Computed values

Within G0W0@r2SCAN, InGaTeO6 in P321 is found to have a calculated minimum direct gap minus fundamental gap from G0W0, excluding exciton binding of 0.00 eV.
Within G0W0@r2SCAN, indium tellurate in P321 is found to have a calculated minimum direct gap minus fundamental gap from G0W0, excluding exciton binding of 0.00 eV.